PBEsol gives CdHfO3 (R-3) (on the lattice of CaHfO3) an electron band mass of 0.39 m_0.
SCAN predicts that wolframite-type scandium tantalate (+1.2% uniaxial strain parallel to [010]) (remark: doubtful) has an electron band mass of 1.63 m_0.
r²SCAN gives hexagonal Bi$_2$Ge$_2$Te$_5$ (ε$_{biax}$ = -1.6% in the (0001) plane) an electron band mass of 0.17 m_0.
LDA predicts that FHLa$_2$Te$_2$ (P$\bar{6}$m2) has an electron band mass of 0.28 m_0.
r²SCAN gives ordered K$_2$PtTe$_{1.5}$Se$_{0.5}$ (Cm) (ε$_{biax}$ = -0.8% in the (100) plane) (remark: doubtful) an electron band mass of 0.42 m_0.
r²SCAN gives ordered Ba$_{0.5}$Sr$_{0.5}$Se$_{0.75}$Te$_{0.25}$ (I4/mmm) (at a pressure of 6 GPa) an electron band mass of 0.36 m_0.
mBJ gives AlF$_6$NiTl (P312) (+3.6% biaxial strain in (0001), no Poisson relaxation) an electron band mass of 6.91 m_0.
rVV10 predicts that C$_4$H$_8$Cl$_2$N$_8$Zn (P2$_1$/c) (at a pressure of 3 GPa) has an electron band mass of 2.25 m_0.
PBEsol gives AgCs$_4$Li$_3$Te$_8$Ti$_2$ (C2) (ε$_{biax}$ = +2% in the (001) plane) an electron band mass of 1.86 m_0.
PBEsol predicts that ordered In$_{0.4}$Al$_{0.6}$As$_{0.2}$P$_{0.8}$ (R3m) (+1.6% biaxial strain in (0001), no Poisson relaxation) has an electron band mass of 0.36 m_0.
PBEsol predicts that Ga$_2$S$_2$Te (I4$_1$md) (+1% uniaxial strain parallel to [100]) (remark: doubtful) has an electron band mass of 0.38 m_0.
rSCAN predicts that ordered Ba$_{0.8}$Sr$_{0.2}$O (I4/m) (remark: doubtful) has an electron band mass of 0.51 m_0.
r²SCAN+rVV10 gives C5RuSe5 (C2/c) (at 2 GPa) an electron band mass of 4.23 m_0.
r²SCAN+D3(BJ) gives C14H24Ge2 (C2/m) (remark: doubtful) an electron band mass of 2.31 m_0.
r²SCAN predicts that AuO$_2$Sr (C2/m) (-1.5% [010] uniaxial strain, lateral dimensions fixed) has an electron band mass of 0.52 m_0.
r²SCAN+D3(BJ) gives mercurous azide (P2$_1$/c) an electron band mass of 1.59 m_0.
LDA gives a free-standing 2D crystal of SbScSe$_3$ an electron band mass of 0.18 m_0.
rSCAN gives Ca$_2$O$_6$WZn (I4/m) (remark: doubtful) an electron band mass of 2.24 m_0.
r²SCAN gives Mg2Si2SbPAs2 (C2) an electron band mass of 0.29 m_0.
MS0 gives C6H4Br2O2S (Pc) an electron band mass of 1.04 m_0.
rVV10 predicts that C$_7$H$_5$Br$_2$NO$_2$ (P$\bar{1}$) (-2% uniaxial strain parallel to [001]) (remark: doubtful) has an electron band mass of 5.27 m_0.
rVV10 gives CFN (I4mm) an electron band mass of 0.79 m_0.
HSE06 gives CsHgN$_3$O$_6$ (R3) an electron band mass of 0.43 m_0.
PBEsol predicts that Ca$_3$O$_9$PbSn$_2$ (P$\bar{3}$m1) has an electron band mass of 0.16 m_0.
r²SCAN+D3(BJ) gives C$_8$O$_4$S$_2$ (Pnnm) (remark: doubtful) an electron band mass of 2.72 m_0.
PBEsol+D3 predicts that ordered Cd$_{0.25}$Zn$_{0.75}$O (R$\bar{3}$m) has an electron band mass of 0.15 m_0.
r²SCAN+rVV10 gives C7H5P (Pc) (on the lattice of C7H5As) an electron band mass of 2.23 m_0.
rev-vdW-DF2 gives Mo3WTe8 (Imm2) (+1.5% biaxial strain in the (010) plane) (remark: doubtful) an electron band mass of 0.53 m_0.
rMS-RPBEl gives Br$_4$Rb$_2$S (I4/mmm) (shear strain of +4.5% between the [100] and [001] directions) (remark: doubtful) an electron band mass of 1.09 m_0.
SCAN predicts that ordered AlGaS$_{2.5}$Se$_{0.5}$ (C2) has an electron band mass of 0.45 m_0.
r²SCAN gives Cu$_2$Se$_3$Si (Cc) (-2.4% biaxial strain in (010), no Poisson relaxation) an electron band mass of 0.14 m_0.
r²SCAN+D3(BJ) gives CN6O (Pnma) (+2.25% biaxial strain in the (001) plane, other dimensions held) (remark: doubtful: two programs disagree under rev-vdW-DF2) an electron band mass of 3.34 m_0.